rev-vdW-DF2 gives the band of the Si-O stretch of O bonded to Ga and Si (one mode per cell) at the reacting site before the step O-H* + O-Si(SiCl3)Cl2* → (O)2Si(SiCl3)Cl* + HCl (earlier: Si2Cl6 binds at O-H and loses Cl as HCl; SiCl3 = trichlorosilyl) on a-InGaZnO4 terminated by OH at an areal density of 6.9 nm⁻² (1.2 nm² cell) (remark: not checked against measurements; one small patch, and a learned potential made the glass) an infrared intensity (per cell, field normal to the surface) of 35 km/mol.

PBEsol gives the band of the skeletal bend at Mo bonded to three N and O (mixed with the skeletal bend at N bonded to two C and Mo; 2 modes per cell) at the reacting site before the step O-Mo(NMe2)3* → O-MoH(NMe2)2* + MeN=CH2 (earlier: Mo(NMe2)4 binds at O-H and loses NMe2 as HNMe2) on α-cristobalite SiO2(101) surface with 4.9 single silanol groups per nm² (1.6 nm² cell) (remark: not checked against measurements; less sure, as it couples to atoms that were held) an infrared intensity (per cell, field normal to the surface) of 6.3 km/mol.

r2SCAN+rVV10 predicts that the band of the wag of NH2 bonded to Hf and Si (one mode per cell) at the reacting site after the step N-Hf(NH2)(NMe2)2* + NH3 → N-Hf(NH2)2(NMe2)* + HNMe2 (earlier: Hf(NMe2)4 binds at N-H and loses NMe2 as HNMe2, then NH3 replaces the grafted group's NMe2 with NH2, releasing HNMe2) on β-Si3N4(0001) (NH2: 6.0 nm⁻², NH: 6.0 nm⁻²) (1.5 nm² cell) (remark: not checked against measurements; the product may have lower forms) has an infrared intensity (per cell, field normal to the surface) of 21 km/mol.

PBEsol predicts that the band of the skeletal bend at N bonded to two C and two Ir (mixed with the rock of CH3 bonded to N; the higher in wavenumber of 2 such; one mode per cell) at the reacting site after the step SiMe3* → SiMe2* + Me* (earlier: SiMe3(NMe2) dissociates at its bond to NMe2) on clean Ir(111) (1.0 nm² cell) (remark: not checked against measurements; the product may have lower forms) has an infrared intensity (per cell, field normal to the surface) of 0.0 km/mol.

rev-vdW-DF2 predicts that the band of the C-O stretch of CO bonded to W (the lower in wavenumber of 2 such; 2 modes per cell) at the reacting site before the step W(CO)5* → W(CO)4* + CO* (earlier: W(CO)6 dissociates at its bond to CO) on clean Ru(0001) (1.0 nm² cell) (remark: not checked against measurements) has an infrared intensity (per cell, field normal to the surface) of 10 km/mol.

r2SCAN+rVV10 predicts that the band of the bend of SiH bonded to three Mo (the higher in wavenumber of 2 such; one mode per cell) at the reacting site before the step SiH3* → SiH2* + H* (earlier: SiH4 dissociates at its bond to H) on clean Mo(110) (1.1 nm² cell) (remark: not checked against measurements) has an infrared intensity (per cell, field normal to the surface) of 0.0 km/mol.

r2SCAN+rVV10 gives the band of the bend of SiH bonded to three Si (the lower in wavenumber of 2 such; 7 modes per cell) at the reacting site after the step Si-H* + Ir(acac)3 → Si-Ir(acac)2* + Hacac on H–Si(100)(2×1) with one Si–H bond per dimer atom (1.2 nm² cell) (remark: not checked against measurements; the product may have lower forms) an infrared intensity (per cell, field normal to the surface) of 0.6 km/mol.

rev-vdW-DF2 predicts that the band of the umbrella of CH3 bonded to Si and W (mixed with the antisymmetric deformation of CH3 bonded to Si and W; 2 modes per cell) at the reacting site after the step SiMe3(NMe2) → SiMe3* + NMe2* on clean W(110) (1.1 nm² cell) (remark: not checked against measurements; the product may have lower forms) has an infrared intensity (per cell, field normal to the surface) of 1.7 km/mol.